Calculated properties

compound & symmetry & method & result & lab value \\
\hline
triclinic Hg$_{2}$RhF$_{8}$ & No. 2 & r2SCAN & mean spins with what they induce (Rh) 1 μB & - \\
orthorhombic MnGa$_{2}$Cl$_{4}$ & No. 55 & r²SCAN+U+rVV10 & hole mass (along a) 0.62 m_e; hole mass (along c) 1.2 m_e; hole mass (along b) 12 m_e & - \\
NaMn(SCN)3·3H2O & P-3 & r²SCAN+rVV10 shifted to the HSE06 gap & refractive index at 589 nm (across c) 1.93; refractive index at 589 nm (along c) 1.72 & - \\
beta1-V$_{2}$H & - & r2SCAN & formation energy -0.18 eV per atom & - \\
tetragonal Ca$_{2}$Pt$_{3}$CuAs$_{4}$ & No. 115 & r2SCAN & states at Fermi level with spin-orbit coupling 0.26 per eV per atom & - \\
Rb2KUF6 & P21/c & r²SCAN+U & magnetisation 0.17 T & - \\
orthorhombic NbMnCoIr & No. 47 & r2SCAN & interband ε2 (3 eV) 25; interband ε2 (5 eV) 12 & - \\
orthorhombic YMoB$_{4}$ & No. 55 & GW (G0W0@r²SCAN) & calculated band gap 0.40 eV & band gap = 0.28 eV (resistivity vs temperature) \\
CsRbMoSeS2 & C2/m & r²SCAN+rVV10 & mean Bader charge (Cs) 0.81 e; mean Bader charge (Rb) 0.82 e; mean Bader charge (Mo) 1.28 e; mean Bader charge (Se) -0.95 e; mean Bader charge (S) -0.98 e & - \\
orthorhombic Cs$_{2}$AgClF$_{8}$ & No. 71 & r2SCAN & electrons per atom (filled shells, F 2p) 5.5; band centre from the valence band top (filled shells, F 2p) -2.35 eV & - \\
monoclinic Li$_{3}$Cr$_{2}$PaTe$_{6}$ & No. 12 & r²SCAN+rVV10 & mean Bader basin volume (Li) 4.1 Å³; mean Bader basin volume (Cr) 13.5 Å³; mean Bader basin volume (Pa) 22.0 Å³; mean Bader basin volume (Te) 40.5 Å³ & - \\
triclinic Cs$_{2}$LiPS$_{4}$ & No. 2 & r²SCAN+rVV10 & electron density of states mass 2.5 m_e; effective density of conduction states at 300 K 1e+20 per cm³; distance to the next conduction band 0.05 eV; hole mass 3.7 m_e; hole density of states mass 8.4 m_e; effective density of valence states at 300 K 6.1e+20 per cm³ & - \\